{"formula": "zircon-type ZrSiO4", "case": "vanadium substitutional on Si", "xc": "r2SCAN", "Bader charge of the V atom (defect charge +1) [e]": 2.28, "Bader charge of the V atom (defect charge 0) [e]": 2.10, "Bader charge of the V atom (defect charge -1) [e]": 1.86, "Bader charge of the V atom (defect charge -2) [e]": 1.63}
{"formula": "ZnTe", "sg": "F-43m", "case": "vanadium (V, which isn't a vacancy) on Zn's site", "xc": "r2SCAN+rVV10", "Bader charge of the V atom (defect charge +1) [e]": 1.22, "Bader charge of the V atom (defect charge 0) [e]": 1.09, "Bader charge of the V atom (defect charge -1) [e]": 0.85}